When ZrNi5Sb (P4/mmm) is calculated with r2SCAN, the ⟨q<sub>Bader</sub>⟩(Zr) is 1.58 e, the ⟨q<sub>Bader</sub>⟩(Ni) is -0.34 e and the ⟨q<sub>Bader</sub>⟩(Sb) is 0.13 e.
When the La-Pd-Cu compound La<sub>2</sub>Pd<sub>5</sub>Cu<sub>2</sub> (#123) is calculated with r2SCAN, the ⟨q<sub>Bader</sub>⟩(La) is 1.56 e, the ⟨q<sub>Bader</sub>⟩(Pd) is -0.52 e and the ⟨q<sub>Bader</sub>⟩(Cu) is -0.25 e.
We ran r2SCAN on Sc<sub>2</sub>HfB<sub>6</sub> (scandium hafnium boride) (#191) and found that its ⟨q<sub>Bader</sub>⟩(Sc) is 1.59 e, its ⟨q<sub>Bader</sub>⟩(Hf) is 1.69 e and its ⟨q<sub>Bader</sub>⟩(B) is -0.81 e.
We ran r2SCAN on the Nb-V-Ir compound Nb<sub>2</sub>VIr (#131) and found that its ⟨q<sub>Bader</sub>⟩(Nb) is 0.77 e, its ⟨q<sub>Bader</sub>⟩(V) is 0.76 e and its ⟨q<sub>Bader</sub>⟩(Ir) is -2.30 e.
When the Ca-Ti-Ir compound CaTi<sub>2</sub>Ir<sub>3</sub> (#123) is calculated with r2SCAN, the ⟨q<sub>Bader</sub>⟩(Ca) is 1.30 e, the ⟨q<sub>Bader</sub>⟩(Ti) is 1.60 e and the ⟨q<sub>Bader</sub>⟩(Ir) is -1.50 e.
When Cu2AgAu9 (P4/mmm) is calculated with r2SCAN, the ⟨q<sub>Bader</sub>⟩(Cu) is 0.43 e, the ⟨q<sub>Bader</sub>⟩(Ag) is 0.29 e and the ⟨q<sub>Bader</sub>⟩(Au) is -0.13 e.
When the Ti-W-Rh compound Ti<sub>3</sub>WRh<sub>2</sub> (#123) is calculated with r2SCAN, the ⟨q<sub>Bader</sub>⟩(Ti) is 1.36 e, the ⟨q<sub>Bader</sub>⟩(W) is -1.23 e and the ⟨q<sub>Bader</sub>⟩(Rh) is -1.42 e.
We ran r2SCAN+rVV10 on MgAsS<sub>3</sub> (#12) and found that its ⟨q<sub>Bader</sub>⟩(Mg) is 1.69 e, its ⟨q<sub>Bader</sub>⟩(As) is 0.94 e and its ⟨q<sub>Bader</sub>⟩(S) is -0.88 e.
When titanium niobium oxide (#1) is calculated with r2SCAN, the ⟨q<sub>Bader</sub>⟩(Ti) is 2.36 e, the ⟨q<sub>Bader</sub>⟩(Nb) is 2.89 e and the ⟨q<sub>Bader</sub>⟩(O) is -1.16 e.
We ran r2SCAN+rVV10 on silicon ditelluride (#14) and found that its ⟨q<sub>Bader</sub>⟩(Si) is 0.88 e and its ⟨q<sub>Bader</sub>⟩(Te) is -0.44 e.
We ran r2SCAN+U+rVV10 on K<sub>3</sub>NaFeCl<sub>6</sub> (potassium sodium iron chloride) (#15) and found that its ⟨q<sub>Bader</sub>⟩(K) is 0.86 e, its ⟨q<sub>Bader</sub>⟩(Na) is 0.88 e, its ⟨q<sub>Bader</sub>⟩(Fe) is 1.35 e and its ⟨q<sub>Bader</sub>⟩(Cl) is -0.80 e.
We ran r2SCAN on the Ba-Mg-Pb compound BaMg<sub>2</sub>Pb<sub>2</sub> (#129) and found that its ⟨q<sub>Bader</sub>⟩(Ba) is 1.23 e, its ⟨q<sub>Bader</sub>⟩(Mg) is 1.39 e and its ⟨q<sub>Bader</sub>⟩(Pb) is -2.01 e.
We ran r2SCAN on Sr2Ni5Cu5 (Pmmm) and found that its ⟨q<sub>Bader</sub>⟩(Sr) is 1.32 e, its ⟨q<sub>Bader</sub>⟩(Ni) is -0.31 e and its ⟨q<sub>Bader</sub>⟩(Cu) is -0.22 e.
When the V-Pt-Al compound V<sub>6</sub>PtAl<sub>5</sub> (#71) is calculated with r2SCAN, the ⟨q<sub>Bader</sub>⟩(V) is 0.37 e, the ⟨q<sub>Bader</sub>⟩(Pt) is -3.00 e and the ⟨q<sub>Bader</sub>⟩(Al) is 0.16 e.
When Ag<sub>3</sub>SeF (#14) is calculated with r2SCAN, the ⟨q<sub>Bader</sub>⟩(Ag) is 0.41 e, the ⟨q<sub>Bader</sub>⟩(Se) is -0.48 e and the ⟨q<sub>Bader</sub>⟩(F) is -0.75 e.
We ran r2SCAN+rVV10 on C<sub>10</sub>H<sub>14</sub>CoN<sub>8</sub>O<sub>2</sub> (#2) and found that its ⟨q<sub>Bader</sub>⟩(Co) is 1.47 e, its ⟨q<sub>Bader</sub>⟩(C) is 1.13 e, its ⟨q<sub>Bader</sub>⟩(O) is -1.25 e, its ⟨q<sub>Bader</sub>⟩(N) is -1.41 e and its ⟨q<sub>Bader</sub>⟩(H) is 0.07 e.
We ran r2SCAN+U+rVV10 on AgCu2PuCl8 (P-1) and found that its ⟨q<sub>Bader</sub>⟩(Ag) is 0.68 e, its ⟨q<sub>Bader</sub>⟩(Cu) is 0.82 e, its ⟨q<sub>Bader</sub>⟩(Pu) is 2.24 e and its ⟨q<sub>Bader</sub>⟩(Cl) is -0.57 e.
When BaZn3Sb3 (R-3) is calculated with r2SCAN+rVV10, the ⟨q<sub>Bader</sub>⟩(Ba) is 1.31 e, the ⟨q<sub>Bader</sub>⟩(Zn) is 0.31 e and the ⟨q<sub>Bader</sub>⟩(Sb) is -0.74 e.
When the La-Au compound La<sub>2</sub>Au<sub>3</sub> (#166) is calculated with r2SCAN, the ⟨q<sub>Bader</sub>⟩(La) is 1.59 e and the ⟨q<sub>Bader</sub>⟩(Au) is -1.06 e.
We ran r2SCAN on SrGaSbO5 (C2/c) and found that its ⟨q<sub>Bader</sub>⟩(Sr) is 1.66 e, its ⟨q<sub>Bader</sub>⟩(Ga) is 1.94 e, its ⟨q<sub>Bader</sub>⟩(Sb) is 3.13 e and its ⟨q<sub>Bader</sub>⟩(O) is -1.35 e.
When MnTi<sub>2</sub>Te<sub>4</sub> (manganese titanium telluride) (#12) is calculated with r2SCAN, the ⟨q<sub>Bader</sub>⟩(Mn) is 0.96 e, the ⟨q<sub>Bader</sub>⟩(Ti) is 1.42 e and the ⟨q<sub>Bader</sub>⟩(Te) is -0.95 e.
When Mg4In2Bi (Cmcm) is calculated with r2SCAN, the ⟨q<sub>Bader</sub>⟩(Mg) is 1.28 e, the ⟨q<sub>Bader</sub>⟩(In) is -1.67 e and the ⟨q<sub>Bader</sub>⟩(Bi) is -1.78 e.
When Nb6Mo5Mn (Immm) is calculated with r2SCAN, the ⟨q<sub>Bader</sub>⟩(Nb) is 0.57 e, the ⟨q<sub>Bader</sub>⟩(Mo) is -0.62 e and the ⟨q<sub>Bader</sub>⟩(Mn) is -0.32 e.
When Am<sub>2</sub>Ti<sub>2</sub>O<sub>5</sub>S<sub>2</sub> (#139) is calculated with r2SCAN, the ⟨q<sub>Bader</sub>⟩(Am) is 1.91 e, the ⟨q<sub>Bader</sub>⟩(Ti) is 2.31 e, the ⟨q<sub>Bader</sub>⟩(O) is -1.22 e and the ⟨q<sub>Bader</sub>⟩(S) is -1.18 e.
When the Sr-Zn-In compound Sr<sub>2</sub>Zn<sub>3</sub>In (#8) is calculated with r2SCAN, the ⟨q<sub>Bader</sub>⟩(Sr) is 1.33 e, the ⟨q<sub>Bader</sub>⟩(Zn) is -0.61 e and the ⟨q<sub>Bader</sub>⟩(In) is -0.83 e.
We ran r2SCAN on the Nb-Fe-Pd-Sn compound Nb<sub>2</sub>FePdSn<sub>2</sub> (#122) and found that its ⟨q<sub>Bader</sub>⟩(Nb) is 1.14 e, its ⟨q<sub>Bader</sub>⟩(Fe) is -0.85 e, its ⟨q<sub>Bader</sub>⟩(Pd) is -1.34 e and its ⟨q<sub>Bader</sub>⟩(Sn) is -0.05 e.
We ran r2SCAN on Ru2MnGa (P4/mmm) and found that its ⟨q<sub>Bader</sub>⟩(Ru) is -0.60 e, its ⟨q<sub>Bader</sub>⟩(Mn) is 0.75 e and its ⟨q<sub>Bader</sub>⟩(Ga) is 0.46 e.
When Rb<sub>4</sub>P<sub>2</sub>Se<sub>9</sub> (#15) is calculated with r2SCAN+rVV10, the ⟨q<sub>Bader</sub>⟩(Rb) is 0.82 e, the ⟨q<sub>Bader</sub>⟩(P) is 0.52 e and the ⟨q<sub>Bader</sub>⟩(Se) is -0.48 e.
We ran r2SCAN on silver(I) selenide (#225) and found that its ⟨q<sub>Bader</sub>⟩(Ag) is 0.32 e and its ⟨q<sub>Bader</sub>⟩(Se) is -0.64 e.
We ran r2SCAN on La<sub>4</sub>AgGeO (#63) and found that its ⟨q<sub>Bader</sub>⟩(La) is 1.32 e, its ⟨q<sub>Bader</sub>⟩(Ag) is -1.83 e, its ⟨q<sub>Bader</sub>⟩(Ge) is -2.01 e and its ⟨q<sub>Bader</sub>⟩(O) is -1.45 e.
We ran r2SCAN on La2Mn3FeGe4 (P-4m2) and found that its ⟨q<sub>Bader</sub>⟩(La) is 1.51 e, its ⟨q<sub>Bader</sub>⟩(Mn) is 0.47 e, its ⟨q<sub>Bader</sub>⟩(Fe) is 0.07 e and its ⟨q<sub>Bader</sub>⟩(Ge) is -1.12 e.
When Ba4MgTa10O30 (Imm2) is calculated with r2SCAN, the ⟨q<sub>Bader</sub>⟩(Ba) is 1.65 e, the ⟨q<sub>Bader</sub>⟩(Mg) is 1.78 e, the ⟨q<sub>Bader</sub>⟩(Ta) is 3.06 e and the ⟨q<sub>Bader</sub>⟩(O) is -1.30 e.